Computed values

Calculations on the fcc Cu Σ7(111) twist GB with a solute Ag atom (one solute atom per 1.16 nm²) with RPBE (remark: only its sign in r2SCAN was checked against measurements) yield a Rice-Wang change in the work of separation per solute atom (negative if embrittling) (solute at its most stable site on either fracture surface) of -0.37 eV.
Calculations on Cl substitution for Si at the (131) TB of C54 TiSi2 (one solute atom per 0.73 nm², with a the shortest axis and c the longest) with PBEsol (remark: not checked against measurements) yield a Rice-Wang change in the work of separation per solute atom (negative if embrittling) (solute left where the cleavage finds it) of -2.35 eV.
Calculations on F at the Σ3 (112)[1-10] symmetric tilt grain boundary in fcc Rh (one solute atom per 0.71 nm²) with RPBE (remark: only its sign in r2SCAN was checked against measurements) yield a Rice-Wang change in the work of separation per solute atom (negative if embrittling) (solute at its most stable site on either fracture surface) of -3.23 eV.
Calculations on Mg at the Σ5 (001) twist grain boundary in bcc Mo (one solute atom per 0.99 nm²) with r2SCAN (remark: only its sign was checked against measurements) yield a Rice-Wang change in the work of separation per solute atom (negative if embrittling) (solute at its most stable site on either fracture surface) of -1.81 eV and a change in the work of separation per area (solute at its most stable site on either fracture surface) of -0.29 J/m².
With RPBE, we obtain for Ru (hcp) sigma-7 (21-30)[0001] symmetric tilt boundary containing Zn (one solute atom per 0.61 nm²) (remark: only its sign in r2SCAN was checked against measurements; the host has moments that may be an artifact) a Rice-Wang change in the work of separation per solute atom (negative if embrittling) (solute at its most stable site on either fracture surface) of -0.97 eV.
With RPBE, we obtain for B substitution for Si at the (101) TB in MnP-type NiSi (one solute atom per 1.01 nm²) (remark: not checked against measurements; the fracture surfaces are metastable) a Rice-Wang change in the work of separation per solute atom (negative if embrittling) (solute at its most stable site on either fracture surface) of -0.56 eV.
Calculations on oxygen interstitial at the coincident-site interface joining RuAl(110) to the N-terminated TiN(111) face (one solute atom per 1.64 nm², matched at 13:21 surface cells, rotated by 11.3°, TiN strained by 1.7% and -1.2%) with PBEsol (remark: the same calculation in r2SCAN missed its lab check; an idealized interface, with no sites tried inside the TiN) yield a Rice-Wang change in the work of separation per solute atom (negative if embrittling) (solute on the RuAl fracture surface) of -1.85 eV.
Calculations on P at the coincidence interface of Mo(110) with Ti-terminated TiN(111) (one solute atom per 0.98 nm², matched at 14:13 surface cells, rotated by 0.8°, TiN strained by 0.2% and -2.7%) with r2SCAN (remark: this method missed its lab check; an idealized interface, with no sites tried inside the TiN) yield a Rice-Wang change in the work of separation per solute atom (negative if embrittling) (solute on the TiN fracture surface) of -1.35 eV and a change in the work of separation per area (solute on the TiN fracture surface) of -0.22 J/m².
With RPBE, we obtain for B replacing Si at the Σ5 (210) symmetric tilt boundary about [001] in fluorite-structured NiSi2 (one solute atom per 1.30 nm²) (remark: not checked against measurements; the fracture surfaces are metastable; the cut leaves faces that lie above the crystal's plain ones) a Rice-Wang change in the work of separation per solute atom (negative if embrittling) (solute at its most stable site on either fracture surface) of 0.26 eV.
Calculations on O at the fcc Ir Σ9 (221)[1-10] symmetric tilt GB (one solute atom per 0.89 nm²) with RPBE (remark: only its sign in r2SCAN was checked against measurements) yield a Rice-Wang change in the work of separation per solute atom (negative if embrittling) (solute left where the cleavage finds it) of -2.80 eV.
With RPBE, we obtain for Ta at the coincidence interface of Cu(111) with Ta-terminated WC-type TaN(0001) (one solute atom per 0.66 nm², matched at 4:3 surface cells, rotated by 30°, TaN strained by -0.6% and -0.6%) (remark: the same calculation in r2SCAN missed its lab check; an idealized interface, with no sites tried inside the TaN; the conductor would break within itself first) a Rice-Wang change in the work of separation per solute atom (negative if embrittling) (solute on the TaN fracture surface) of 0.88 eV.
With RPBE, we obtain for Mo→Ru substitution (Mo in place of Ru) at the Σ3 (112)[1-10] symmetric tilt GB in CsCl-structure RuAl (one solute atom per 0.87 nm²) (remark: not checked against measurements) a Rice-Wang change in the work of separation per solute atom (negative if embrittling) (solute at its most stable site on either fracture surface) of -0.71 eV.